| Crystal | Method | Zr-L bond length in the reactant (L = leaving ligand, bound through F) [angstrom] | Total Mayer-Wiberg bond order to the leaving ligand | Relaxed force constant of the bond that breaks [N/m] | Atoms-in-molecules (AIM) charge on the leaving ligand in the reactant [e] | D_e to unrelaxed fragments [kJ mol⁻¹] |
|---|---|---|---|---|---|---|
| gas-phase reaction ZrF3Cl → ZrF2Cl + F | PBE0-D3(BJ) | 1.884 | 0.86 | 416 | -0.69 | 658 |